DFT results

Co(CH$_{2}$CHCH$_{2}$)(CO)$_{3}$(ads) on (Co,Si)-terminated CoSi(100) with Cl preadsorbed at 6.4 nm⁻² (surface cell area 1.56 nm²) was studied in r2SCAN+rVV10//rev-vdW-DF2 (remark: the same calculation in rev-vdW-DF2 missed its lab check on clean surfaces; the surface itself rearranges; the energy of spin polarization is rev-vdW-DF2's; the layer rearranges into a higher form than its reference, and a lower one may exist; an adsorbed state may be short-lived; the slab's lower magnetic state isn't used), where its change in E$_{ads}$ with respect to the pristine surface (positive = less strongly bound) equals 1.47 eV.

Within RPBE//rev-vdW-DF2, chd* → cyclo[CH$_{2}$CHCHCHCHCH]* + H* over rhodium (111) precovered with 6.0 chlorine atoms per nm² (1.01 nm² cell, chd: 1,3-cyclohexadiene) (remark: the layer rearranges into a higher form than its reference, and a lower one may exist; any barrier to entering the layer is left out) is found to have an apparent activation barrier, referenced to the gas-phase reactant of 1.31 eV.

Within optB88-vdW//rev-vdW-DF2, CH$_{2}$CHCH(ads) on (Al,Rh)-terminated RhAl(110) with I preadsorbed at 3.0 nm⁻² (surface cell area 1.01 nm²) (remark: the same calculation in rev-vdW-DF2 missed its lab check on clean surfaces) is found to have an E$_{f}$ (vs. CH$_{4}$(g), H$_{2}$(g)) of 3.08 eV and a change in E$_{ads}$ with respect to the pristine surface (positive = less strongly bound) of -0.19 eV.

Within transition-state theory on HSE06-D3(BJ)//r2SCAN+rVV10, the reaction N-Ta(NMe2)4* + NH3 + NH3 → N-Ta(NH2)(NMe2)3* + HNMe2 + NH3 (co-reactant's ligand exchange; following N-H* + Ta(NMe2)5 → N-Ta(NMe2)4* + HNMe2; the grafted Ta is bonded to one NH of the surface) on (0001) surface of β-Si$_{3}$N$_{4}$ covered with NH$_{2}$ (6.0 nm⁻²) and NH (6.0 nm⁻²) (1.50 nm² supercell) (remark: r2SCAN+rVV10 missed its lab check on barriers) is found to have a log10 of the rate constant (s⁻¹) for reaction from the adsorbed state at 100 °C of -2.4, a log10 of the rate constant (s⁻¹) for reaction from the adsorbed state at 200 °C of 0.1, a log10 of the rate constant (s⁻¹) for reaction from the adsorbed state at 300 °C of 1.8 and a log10 of the rate constant (s⁻¹) for reaction from the adsorbed state at 400 °C of 2.9.

Within HSE06-D3(BJ)//r2SCAN+rVV10, the reaction O-H* + SnEt4 → O-SnEt3* + C2H6 (first ligand exchange) on (101)-oriented alpha-cristobalite SiO$_{2}$ with a silanol number of 4.9 OH/nm2 (all single silanols) (1.63 nm² supercell) is found to have a calculated HOMO–LUMO gap of the thin slab before reaction (including surface states) of 7.75 eV, a vacuum-aligned highest occupied eigenvalue of the initial slab of -9.20 eV, a pre-reaction slab LUMO (vs. vacuum) of -1.44 eV, a calculated transition-state bandgap of the thin slab with surface states included of 6.01 eV, a calculated E$_{LUMO}$ − E$_{HOMO}$ of the thin slab after the step (surface states counted, any volatile product removed) of 5.90 eV and a highest occupied orbital energy E$_{HOMO}$ of the reacted slab (vacuum level at zero, any gaseous product desorbed) of -6.82 eV.

The N vacancy neighboring substitutional Al on the B site (V$_{N}$–Al$_{B}$) in h-boron nitride (at the measured lattice, charge 0, spin 1/2, about C2 symmetry, nucleus: N with 3 B at 1.43 to 1.47 Å, 1.43 Å from the atom with the most spin, mean of 2 alike) was studied in r2SCAN on HSE06 geometries, where its C$_{Q}$(¹⁴N) equals -0.31 MHz and its local spin population from Voronoi analysis equals 0.030 electrons.

Within r2SCAN on r2SCAN+rVV10 geometries, a surface O atom (bonded to 3 W, and to Hf of the adsorbate; 0.1 Å above the adsorbate-free surface's top heavy atom; one of 2 alike) beside reacted HfCl4 (split into Cl3Hf (on O and W) and Cl (on W)) on W(110), with half a layer of O in threefold hollows (2×1) (coverage 0.88 per nm²) (remark: other products may be lower) is found to have a Bader charge on O in the ground state of -1.24 e, a QTAIM charge of O in the presence of the core hole, including the hole's charge of -0.82 e and a range (max − min) of O 1s shifts over like atoms in the initial-state approximation of 0.26 eV.

The Ni vacancy neighboring interstitial N (V$_{Ni}$–N$_{i}$) in Ni$_{5}$Al$_{3}$ (space group Cmmm, orthorhombic) (empty 2a Ni site, cell setting where a < b) was studied in DFT-PBEsol (remark: not checked against measurements), where its formation energy relative to the most stable N site in the extreme Ni-rich limit, where a native defect has zero formation energy equals 1.12 eV, its formation energy relative to the most stable N site in the extreme Al-rich limit, where a native defect has zero formation energy equals 0.77 eV and its formation energy relative to the most stable N site, at the midpoint of the chemical potential range equals 0.95 eV.

Within PBEsol + Kubo-Greenwood, randomly distributed substitutional Mo on Ti sites in TiN (titanium nitride) (space group Fm$\bar{3}$m, cubic) (concentration 6% on the titanium sublattice, 2.9 per 100 sites overall, frozen ions, orientationally averaged) is found to have a residual resistivity ρ$_{0}$ of 18.2 μΩ-cm and a ratio of residual resistivity ρ$_{0}$ to defect content of 6.3 μΩ cm per % of sites.

Within DFT (LDA), an AbbA BccB-stacked parallel GaSe bilayer (2 GPa pressure applied perpendicular to the layers, first letter is the lowest site, anion sites in capitals) (remark: not checked against measurements) is found to have a d$_{int}$ (distance between the layers' facing atomic planes) of 2.827 Å, an electrostatic potential step Δφ across the slab (vacuum above minus below) of -49.4 mV, an interlayer shear mode (SM) frequency for rigid layers of 21.0 cm-1, a layer-breathing mode (LBM) frequency for rigid layers of 37.6 cm-1 and a change in average atomic-site electrostatic potential from the bottom layer to the top layer of -52.0 mV.

Within transition-state theory on r2SCAN+rVV10, a single Y adatom on uncoated GaN(10$\bar{1}$0) (remark: this method missed its lab check on barriers; the adatom is metastable, as it's lower once it enters or rearranges the surface) is found to have a hop frequency per pathway in the second easiest direction at 25 °C of 1e-36 s⁻¹, a hop frequency per pathway in the second easiest direction at 100 °C of 6.8e-27 s⁻¹, a hop frequency per pathway in the second easiest direction at 250 °C of 1.1e-15 s⁻¹ and a hop frequency per pathway in the second easiest direction at 400 °C of 1.7e-09 s⁻¹.

V_Si near the fully strained Si$_{0.5}$Ge$_{0.5}$/Si(001) heterointerface (d$_{int}$ = 3.4 Å (in Si, from interface #1)) was studied in TASK (remark: one site in one model; one charge is only metastable; the same calculation in HSE06 missed its lab check), where its +2/+1 CTL relative to the Si$_{0.5}$Ge$_{0.5}$ VBM equals -0.49 eV and its +1/0 CTL relative to the Si$_{0.5}$Ge$_{0.5}$ VBM equals -0.38 eV.

Within hybrid DFT (HSE06), substitutional Tc on the Al site (Tc$_{Al}$) in alpha-alumina (charge +1, spin 3/2, about C3 symmetry, nucleus: Al with 6 O at 1.82 to 2.05 Å, 2.72 Å from the atom with the most spin) is found to have a ²⁷Al C$_{Q}$ of 6.14 MHz, an EFG asymmetry parameter η of 0.00, a local spin population from Voronoi analysis of 0.002 electrons and a l = 1 component of the spin population in the atom's PAW sphere of -0.001 electrons.

Within r2SCAN with HSE06 band edges, Mn on Sr's site in Aurivillius-phase SrBi2Ta2O9 (space group Cmc21) (remark: this method missed its lab check on levels) is found to have a zero-phonon line energy E$_{ZPL}$ for capture of an electron by the defect with charge +1 of 1.90 eV.

wz-AlN:Mg,Ti with 8.33% Mg and 8.33% Ti as percentages of all cation sites ((0001) film, -1% biaxial strain, one Al$_{40}$Mg$_{4}$Ti$_{4}$N$_{48}$ SQS, lowest-barrier unconstrained switching path found, 48 f.u.) was studied in HSE06 on r2SCAN+rVV10 geometries (remark: not checked against measurements), where its energy barrier to polarisation reversal, ΔE$_{b}$ equals 79.9 meV per formula unit.

Within r2SCAN ΔSCF on r2SCAN+rVV10 geometries, a Si atom (in SiH3; bonded to 3 H, and to 3 Ti of the surface) of the adsorbed product of the step SiH4 → SiH3* + H* on bare Ti(0001) slab (adsorbed at a surface density of 0.84 × 10¹⁴ per cm²) (remark: its lab check passed, but had no case like this; the product may have lower forms) is found to have a Si 2p3/2 BE (vs. E$_{F}$, one-point calibration to experiment) of 99.37 eV.